Computed values

BaSi6N8 in No. 44
functional: r2SCAN
clamped-ion permittivity ε∞ computed with the r2SCAN functional: 4.43

LiGeSbTe3 in No. 156
functional: r2SCAN
clamped-ion permittivity ε∞ computed with the r2SCAN functional: 23.02

Ga2TeS2 in No. 109
functional: r2SCAN
clamped-ion permittivity ε∞ computed with the r2SCAN functional: 6.01

C5N6 in P3221
functional: r2SCAN
clamped-ion permittivity ε∞ computed with the r2SCAN functional: 2.92

cesium copper gold sulfide CsCuAu2S2 in No. 12
functional: r2SCAN
clamped-ion permittivity ε∞ computed with the r2SCAN functional: 5.44

SiS2 in No. 14
functional: r2SCAN
clamped-ion permittivity ε∞ computed with the r2SCAN functional: 4.49

bismuth tantalum oxide Bi7Ta3O18 in No. 12
functional: r2SCAN
clamped-ion permittivity ε∞ computed with the r2SCAN functional: 5.73

Mg2(BO3)F in No. 62
functional: r2SCAN
clamped-ion permittivity ε∞ computed with the r2SCAN functional: 2.53

barium tin phosphide BaSn2P2 in No. 166
functional: r2SCAN
clamped-ion permittivity ε∞ computed with the r2SCAN functional: 18.30

magnesium scandium aluminum oxide MgScAlO4 in No. 11
functional: r2SCAN
clamped-ion permittivity ε∞ computed with the r2SCAN functional: 3.39

YBi(AsO4)2 in No. 119
functional: r2SCAN
clamped-ion permittivity ε∞ computed with the r2SCAN functional: 3.87

roquesite (CuInS2)
functional: r2SCAN
clamped-ion permittivity ε∞ computed with the r2SCAN functional: 9.19
experiment: electronic permittivity 6.3 (298 K, from refractive index squared)

calcite-type AlBO3
functional: r2SCAN
clamped-ion permittivity ε∞ computed with the r2SCAN functional: 3.04

leucophane (NaCaBeSi2O6F)
functional: r2SCAN
clamped-ion permittivity ε∞ computed with the r2SCAN functional: 2.54

Y4Ti3SnO14 in R-3m
functional: r2SCAN
clamped-ion permittivity ε∞ computed with the r2SCAN functional: 4.96

MoN2 in P-6m2
functional: r2SCAN
clamped-ion permittivity ε∞ computed with the r2SCAN functional: 14.88

yttrium gallium oxide Y4Ga4O11 in No. 1
functional: r2SCAN
clamped-ion permittivity ε∞ computed with the r2SCAN functional: 4.94

Cu3TaSe4 in I-42m
functional: r2SCAN
clamped-ion permittivity ε∞ computed with the r2SCAN functional: 12.53

antifluorite Mg2C
functional: r2SCAN
clamped-ion permittivity ε∞ computed with the r2SCAN functional: 7.74

Ba3Si2As4 in No. 15
functional: r2SCAN
clamped-ion permittivity ε∞ computed with the r2SCAN functional: 8.65

calcium cadmium sulfide Ca4CdS5 in No. 160
functional: r2SCAN
clamped-ion permittivity ε∞ computed with the r2SCAN functional: 3.79

scandium niobium oxide ScNb3O9 in No. 11
functional: r2SCAN
clamped-ion permittivity ε∞ computed with the r2SCAN functional: 5.86

Li4TeO5 in No. 2
functional: r2SCAN
clamped-ion permittivity ε∞ computed with the r2SCAN functional: 3.20

calcium mercury zinc sulfide CaHgZn2S4 in No. 121
functional: r2SCAN
clamped-ion permittivity ε∞ computed with the r2SCAN functional: 5.51

Ba5In4Te4S7 in No. 44
functional: r2SCAN
clamped-ion permittivity ε∞ computed with the r2SCAN functional: 5.89

aluminum tantalum oxide AlTaO4 in No. 12
functional: r2SCAN
clamped-ion permittivity ε∞ computed with the r2SCAN functional: 3.65

CuIn3P2Te2 in P-4m2
functional: r2SCAN
clamped-ion permittivity ε∞ computed with the r2SCAN functional: 11.63

silver bismuth oxide Ag2BiO3 in No. 34
functional: r2SCAN
clamped-ion permittivity ε∞ computed with the r2SCAN functional: 8.47

Ca3SnN3 in R-3
functional: r2SCAN
clamped-ion permittivity ε∞ computed with the r2SCAN functional: 5.56

calcium magnesium arsenide CaMg2As2 in No. 164
functional: r2SCAN
clamped-ion permittivity ε∞ computed with the r2SCAN functional: 7.67

praseodymium scandium oxide PrScO3 in No. 62
functional: r2SCAN
clamped-ion permittivity ε∞ computed with the r2SCAN functional: 4.57

In2GeTe6 in No. 15
functional: r2SCAN
clamped-ion permittivity ε∞ computed with the r2SCAN functional: 11.03